DFT results

- V_O–La_Hf defect associate at the (011) wall between head-to-tail 90° domains in polar Pca2₁ HfO2, a twin that exchanges b and c, by the operation (a,c,b), charge +1, defect at (0.5, 0, 0.5) and (0.25, -0.25, 0.75) of the non-polar parent's cell, 3-fold O site, one defect per 74 Å² of wall: r2SCAN+rVV10 d_min(La) at the lowest-energy domain-wall site 2.30 angstrom, La Bader charge at the energetically favoured wall site 2.13 e, shortest La bond length in the preferred domain 2.18 angstrom, AIM charge of La (Bader partitioning) in the domain of lowest energy 2.11 e